Simulation summary

With PBEsol on HSE06 geometries, we obtain for Pt on Si's site next to interstitial F in diamond cubic Si [Fd-3m] (charge 0, spin 1/2, about Cs symmetry, nucleus: Si with 4 Si at 2.36 Å, 5.93 Å from the atom with the most spin, mean of 2 alike) (remark: not a gapped ground state in this method; sensitive to the k-mesh; the isotropic part lacks core polarization) a ²⁹Si isotropic hf coupling (Axx + Ayy + Azz)/3 of -23.1 MHz and a b(²⁹Si) (A∥ = a + 2b) of -3.12 MHz. With DD-PBE0 on HSE06 geometries, we obtain for a carbon interstitial adjacent to a nitrogen interstitial in 4H-carborundum (4H polytype, charge 0, spin 1/2, about C1 symmetry, nucleus: Si with 4 C at 1.85 to 1.90 Å, 2.76 Å from the atom with the most spin) (remark: this charge is never the stable one; the isotropic part lacks core polarization) a ²⁹Si isotropic hf coupling (Axx + Ayy + Azz)/3 of -114 MHz and a b(²⁹Si) (A∥ = a + 2b) of -7.55 MHz. With DD-PBE0 on HSE06 geometries, we obtain for a platinum interstitial in β-trisilicon tetranitride [#176] (charge +1, spin 1/2, about Ci symmetry, nucleus: Si with 4 N at 1.73 to 1.74 Å, 5.65 Å from the atom with the most spin, mean of 2 alike) (remark: the isotropic part lacks core polarization) a ²⁹Si isotropic hf coupling (Axx + Ayy + Azz)/3 of -0.55 MHz and a b(²⁹Si) (A∥ = a + 2b) of -0.18 MHz. Calculations on a nitrogen-on-oxygen substitution in quartz (silicon(IV) oxide) [#154] (charge 0, spin 1/2, about C1 symmetry, nucleus: Si with 3 O at 1.61 to 1.62 Å and 1 N at 1.70 Å, 1.7 Å from the atom with the most spin, mean of 2 alike) with HSE06 hybrid DFT (remark: the isotropic part lacks core polarization) yield a ²⁹Si isotropic hf coupling (Axx + Ayy + Azz)/3 of 38.4 MHz and a b(²⁹Si) (A∥ = a + 2b) of -0.75 MHz.